| crystal | symmetry | functional | hydrogen adsorption energy calculated with the HSE06 hybrid functional [eV] |
|---|---|---|---|
| Zr₂S₃(10-1) | C2/m | the study of adsorption in HSE06 (starting from r2SCAN's structures) | 0.44 |